Computed values

Task: estimate the PBEsol result for KScC2O6 (No. 148).
Answer: polycrystalline shear modulus in the Voigt-Reuss-Hill approximation 24.48 GPa, Young's modulus (Voigt–Reuss–Hill average) 62.80 GPa, stiffness matrix element C11 137.3 GPa, stiffness matrix element C12 34.34 GPa and stiffness matrix element C13 32.82 GPa

Task: estimate the HSE06+D3(BJ) result for ZrPtS4 (No. 8).
Answer: polycrystalline shear modulus in the Voigt-Reuss-Hill approximation 26.53 GPa, Young's modulus (Voigt–Reuss–Hill average) 67.80 GPa and Poisson's ratio (Hill) 0.278

Q: What does PBEsol give for SrBrCl (No. 216)?
A: The polycrystalline shear modulus in the Voigt-Reuss-Hill approximation is 10.57 GPa, the Young's modulus (Voigt–Reuss–Hill average) is 28.77 GPa, the max. Γ phonon freq. (computed cell) is 164.5 1/cm, the mixing enthalpy with respect to Fm-3m SrCl2 and Fm-3m SrBr2 is 16.67 meV per atom, the Poisson's ratio (Hill) is 0.361 and the longitudinal wave velocity of the polycrystalline aggregate is 3.609 km s⁻¹.

Q: What does PET-OMAD-S+D3(BJ) (machine-learned potential) give for Cd2PbZnSe4 (No. 121)?
A: The polycrystalline shear modulus in the Voigt-Reuss-Hill approximation is 4.75 GPa, the Young's modulus (Voigt–Reuss–Hill average) is 13.81 GPa, the stiffness matrix element C11 is 64.14 GPa, the stiffness matrix element C12 is 48.38 GPa, the stiffness matrix element C13 is 44.66 GPa and the stiffness matrix element C33 is 46.99 GPa.

Task: estimate the MACE-MPA-0 (machine-learned potential) result for Hf3TiCN3 (No. 123).
Answer: polycrystalline shear modulus in the Voigt-Reuss-Hill approximation 155.7 GPa, Young's modulus (Voigt–Reuss–Hill average) 393.5 GPa, stiffness matrix element C11 487.6 GPa, stiffness matrix element C12 191.1 GPa, stiffness matrix element C13 154.3 GPa and stiffness matrix element C33 521.5 GPa

Task: estimate the PBEsol result for MgAgCl3 (No. 148).
Answer: polycrystalline shear modulus in the Voigt-Reuss-Hill approximation 7.24 GPa, Young's modulus (Voigt–Reuss–Hill average) 20.59 GPa, stiffness matrix element C11 68.59 GPa, stiffness matrix element C12 41.24 GPa and stiffness matrix element C13 34.08 GPa

Q: What does PBEsol give for YSc5WO12 (No. 1)?
A: The polycrystalline shear modulus in the Voigt-Reuss-Hill approximation is 79.29 GPa, the Young's modulus (Voigt–Reuss–Hill average) is 206.2 GPa, the max. Γ phonon freq. (computed cell) is 817.8 1/cm, the mixing enthalpy with respect to R-3 Sc6WO12 and R-3 Y6WO12 is 6.661 meV per atom, the Poisson's ratio (Hill) is 0.300 and the longitudinal wave velocity of the polycrystalline aggregate is 7.293 km s⁻¹.

Q: What does PET-OMAD-S (machine-learned potential) give for In3AlAs2Sb2 (Fmm2)?
A: The polycrystalline shear modulus in the Voigt-Reuss-Hill approximation is 22.70 GPa, the Young's modulus (Voigt–Reuss–Hill average) is 59.07 GPa, the Poisson's ratio (Hill) is 0.301, the estimated Vickers hardness (empirical correlation) is 3.428 GPa, the longitudinal wave velocity of the polycrystalline aggregate is 3.871 km s⁻¹ and the isotropic aggregate V_S is 2.066 km s⁻¹.

Q: What does MACE-MPA-0 (machine-learned potential) give for Pb5GeSe6 (No. 12)?
A: The polycrystalline shear modulus in the Voigt-Reuss-Hill approximation is 22.09 GPa, the Young's modulus (Voigt–Reuss–Hill average) is 56.91 GPa, the Poisson's ratio (Hill) is 0.288, the longitudinal wave velocity of the polycrystalline aggregate is 3.133 km s⁻¹, the isotropic aggregate V_S is 1.709 km s⁻¹ and the Θ_D (elastic) is 184.8 K.

Task: estimate the PBEsol result for LiCdSb (No. 186).
Answer: polycrystalline shear modulus in the Voigt-Reuss-Hill approximation 16.40 GPa, Young's modulus (Voigt–Reuss–Hill average) 43.52 GPa, stiffness matrix element C11 71.16 GPa, stiffness matrix element C12 45.61 GPa, stiffness matrix element C13 19.39 GPa and stiffness matrix element C33 70.53 GPa

Task: estimate the SevenNet-l3i5 (machine-learned potential) result for LaPdAg2 (No. 160).
Answer: polycrystalline shear modulus in the Voigt-Reuss-Hill approximation 17.17 GPa, Young's modulus (Voigt–Reuss–Hill average) 47.90 GPa, stiffness matrix element C11 121.2 GPa, stiffness matrix element C12 72.97 GPa, stiffness matrix element C13 58.86 GPa and stiffness matrix element C33 82.48 GPa

Task: estimate the PET-OMat-S (machine-learned potential) result for PtPbF6 (No. 148).
Answer: polycrystalline shear modulus in the Voigt-Reuss-Hill approximation 9.97 GPa, Young's modulus (Voigt–Reuss–Hill average) 23.48 GPa, stiffness matrix element C11 23.53 GPa, stiffness matrix element C12 -2.68 GPa, stiffness matrix element C13 13.06 GPa and stiffness matrix element C33 33.87 GPa

Task: estimate the PBEsol result for BaSrSn (No. 129).
Answer: polycrystalline shear modulus in the Voigt-Reuss-Hill approximation 13.38 GPa, Young's modulus (Voigt–Reuss–Hill average) 33.91 GPa, stiffness matrix element C11 42.98 GPa, stiffness matrix element C12 7.78 GPa, stiffness matrix element C13 18.15 GPa and stiffness matrix element C33 47.69 GPa

Q: What does PET-OMAD-S (machine-learned potential) give for WV2SiC4 (No. 156)?
A: The polycrystalline shear modulus in the Voigt-Reuss-Hill approximation is 65.50 GPa, the Young's modulus (Voigt–Reuss–Hill average) is 178.7 GPa, the stiffness matrix element C11 is 317.7 GPa, the stiffness matrix element C12 is 161.2 GPa, the stiffness matrix element C13 is 166.6 GPa and the stiffness matrix element C33 is 354.2 GPa.

Q: What does HSE06 give for Cr2InB (No. 194) (remark: doubtful)?
A: The polycrystalline shear modulus in the Voigt-Reuss-Hill approximation is 54.56 GPa, the Young's modulus (Voigt–Reuss–Hill average) is 121.8 GPa, the stiffness matrix element C11 is 101.6 GPa, the stiffness matrix element C12 is 7.60 GPa, the stiffness matrix element C13 is 26.20 GPa and the stiffness matrix element C33 is 178.5 GPa.

Q: What does PBEsol give for ordered Rb0.8Na0.2H (No. 166)?
A: The polycrystalline shear modulus in the Voigt-Reuss-Hill approximation is 7.50 GPa, the Young's modulus (Voigt–Reuss–Hill average) is 19.00 GPa, the stiffness matrix element C11 is 20.45 GPa, the stiffness matrix element C12 is 11.49 GPa and the stiffness matrix element C13 is 7.75 GPa.

Q: What does SevenNet-0 (machine-learned potential) give for AgCuCdSiSe4 (No. 82)?
A: The polycrystalline shear modulus in the Voigt-Reuss-Hill approximation is 13.71 GPa, the Young's modulus (Voigt–Reuss–Hill average) is 37.86 GPa, the stiffness matrix element C11 is 68.54 GPa, the stiffness matrix element C12 is 49.58 GPa, the stiffness matrix element C13 is 46.18 GPa and the stiffness matrix element C33 is 58.54 GPa.

Task: estimate the PBEsol result for Mg4Te3Se (P-43m).
Answer: polycrystalline shear modulus in the Voigt-Reuss-Hill approximation 12.33 GPa, Young's modulus (Voigt–Reuss–Hill average) 33.46 GPa, max. Γ phonon freq. (computed cell) 288.1 1/cm, mixing enthalpy with respect to F-43m MgTe and F-43m MgSe 12.11 meV per atom, Poisson's ratio (Hill) 0.357 and longitudinal wave velocity of the polycrystalline aggregate 3.875 km s⁻¹

Task: estimate the PET-MAD-S 1.6 (machine-learned potential) result for In2GaAlSb4 (I-42m).
Answer: polycrystalline shear modulus in the Voigt-Reuss-Hill approximation 23.18 GPa, Young's modulus (Voigt–Reuss–Hill average) 59.36 GPa, stiffness matrix element C11 65.71 GPa, stiffness matrix element C12 34.65 GPa, stiffness matrix element C13 34.74 GPa and stiffness matrix element C33 65.46 GPa

Q: What does PET-OMat-S (machine-learned potential) give for CdSm2Y (No. 99)?
A: The polycrystalline shear modulus in the Voigt-Reuss-Hill approximation is 22.54 GPa, the Young's modulus (Voigt–Reuss–Hill average) is 56.93 GPa, the stiffness matrix element C11 is 64.18 GPa, the stiffness matrix element C12 is 24.78 GPa, the stiffness matrix element C13 is 32.23 GPa and the stiffness matrix element C33 is 53.74 GPa.

Task: estimate the PET-OMAD-S (machine-learned potential) result for ordered Ge0.25Si0.75 (No. 187).
Answer: polycrystalline shear modulus in the Voigt-Reuss-Hill approximation 47.68 GPa, Young's modulus (Voigt–Reuss–Hill average) 119.9 GPa, stiffness matrix element C11 149.2 GPa, stiffness matrix element C12 55.07 GPa, stiffness matrix element C13 38.28 GPa and stiffness matrix element C33 180.6 GPa

Task: estimate the PBEsol result for ordered CsK0.5Rb0.5AgSb (No. 6).
Answer: polycrystalline shear modulus in the Voigt-Reuss-Hill approximation 6.55 GPa, Young's modulus (Voigt–Reuss–Hill average) 17.36 GPa, max. Γ phonon freq. (computed cell) 193.4 1/cm, mixing enthalpy with respect to Ama2 CsRbAgSb and Ama2 CsKAgSb -0.236 meV per atom, Poisson's ratio (Hill) 0.326 and longitudinal wave velocity of the polycrystalline aggregate 2.329 km s⁻¹

Task: estimate the MACE-MPA-0 (machine-learned potential) result for V3Mo (Cmcm).
Answer: polycrystalline shear modulus in the Voigt-Reuss-Hill approximation 40.30 GPa, Young's modulus (Voigt–Reuss–Hill average) 113.7 GPa, Poisson's ratio (Hill) 0.410, longitudinal wave velocity of the polycrystalline aggregate 5.990 km s⁻¹, isotropic aggregate V_S 2.334 km s⁻¹ and Θ_D (elastic) 327.1 K

Task: estimate the PET-OMAD-S (machine-learned potential) result for ordered Ge0.125Si0.875 (No. 146).
Answer: polycrystalline shear modulus in the Voigt-Reuss-Hill approximation 40.89 GPa, Young's modulus (Voigt–Reuss–Hill average) 105.0 GPa, stiffness matrix element C11 134.1 GPa, stiffness matrix element C12 51.91 GPa, stiffness matrix element C13 56.94 GPa and stiffness matrix element C33 130.9 GPa